First-principles data

Pca2_1 HfO2 (111) slab in vacuum (5 cation layers), polar axis c, with 1 NH3 taken up on each face per 45 Å² cell; r²SCAN+rVV10 (remark: not checked against measurements; includes the effect of the field from its faces' net charge); surface excess energy per unit area relative to the parent crystal and gaseous NH3 at 0 K, averaged over both sides 1.217 J m-2; E − E_ref (ref.: bulk monoclinic P21/c with isolated NH3 at 0 K) 386.0 meV per cation; integral adsorption energy per NH3, starting from the uncovered film (negative for exothermic uptake) -1.531 eV
α-Al2O3 (0001) (hydroxylated, bridging OH: 15.3 nm⁻²), F atom (bonded to Al; one of 3 alike) of intact adsorbed AlF3, coverage 0.73 per nm²; r²SCAN+rVV10; fluorine–aluminum bond length 1.67 angstrom; height relative to the topmost heavy atom of the surface before adsorption 2.4 angstrom
W(110) with 3.5 Br per nm² on its terrace, etch step *WBr3 + *Br → WBr4(g) (the W is an adatom, and takes Br from the terrace), 1.13 nm² cell; r²SCAN+rVV10 (remark: the initial surface has a lower form; the open-shell product is less sure); zero-point contribution to ΔE_rxn to the separated products -0.03 eV
Mo in place of one Si atom 5.6 Å below the Si-terminated ZrSi2(021) surface, axes c < a < b, Mo relaxes off the site; rev-vdW-DF2 (remark: this method missed its lab check on pure metals); ΔE_sub (Mo from Mo(s), Si to Si(s)) 2.07 eV
the reaction Mo(PhEt)2* → Mo(cyclo[C(CHCH3)CHCHCHCHCH])(PhEt)* + H* on Mo(110) precovered with 9.1 O per nm², 1.75 nm² cell, PhEt: ethylbenzene; r²SCAN+rVV10//rev-vdW-DF2 (remark: the same calculation in rev-vdW-DF2 missed its lab check on clean surfaces' barriers; it binds differently on the clean surface; the clean surface's cell may differ in width); transition-state destabilisation relative to the clean surface, both energies referenced to the gas (positive = less stable) 0.83 eV
osmium monosilicide in Pm-3m, point defect V_Os; DFT (PBEsol) (remark: the same calculation in r2SCAN missed its lab check on diffusion in compounds); defect formation energy (effective), E_f^eff, for the on-stoichiometry crystal at 300 °C 1.19 eV
gas-phase reaction Al(OMe)3 + H2O → Al(OH)(OMe)2 + MeOH; CCSD(T)//PBE0-D3(BJ) (remark: not checked against measurements); molar enthalpy of reaction, Δ_rH_m, at 298 K -1.8 kJ/mol
tantalum carbide in Fm-3m, Ru_i diffusion; optB86b-vdW on r²SCAN geometries (remark: not checked against measurements); activation energy for migration in three dimensions 1.11 eV; highest saddle-point energy along the Ru diffusion path relative to bulk Ru 10.05 eV
second transition state in the aqueous cleavage of the Si-Si bond of SiH2(OH)-SiH2OH (a cluster model of silicon) by HF, 3 further explicit waters, etchant at 1 mol/L, associative path; at this point: Si-Si breaks; B3LYP-D4/C-PCM; internuclear distance of the scissile Si–Si bond to the leaving group 3.412 angstrom; imaginary frequency magnitude 72 cm⁻¹
dissociation of adsorbed SiH2SiH2 into 2 adsorbed SiH2 on the Ni/Si-terminated NiSi(111) surface; optB88-vdW//rev-vdW-DF2 (remark: not checked against measurements); energy of reaction with all species adsorbed separately -0.15 eV
In-Ga-O in the amorphous phase (In:Ga at. ratio 1:2), nearest metal to an H on metal at an O vacancy holding one H (charge -1; with two electrons trapped on metals); HSE06 ΔSCF on r²SCAN geometries (remark: not checked against measurements; a learned potential made the glass; some sites may ionize in a larger cell; most sites are probably less stable than at charge +1); site-to-site variation (1σ) in the Ga 2p core-level shift across the 4 sites where the atom in question is Ga 0.33 eV
a-InGaZnO4 (low density, 5.53 g/cc), O atom (bonded to 2 Ga; 2.83 Å from the defect) at interstitial H (charge -1; as H on metal; nearest metals Ga at 1.5 Å, Ga at 2.5 Å, Ga at 2.6 Å, Zn at 3.2 Å and Ga at 3.4 Å); HSE06 on r²SCAN geometries (remark: such values missed their lab check; a learned potential made the glass; usually not the lowest form at this charge; includes a lasting rearrangement of the glass); C_Q(¹⁷O) -6.96 MHz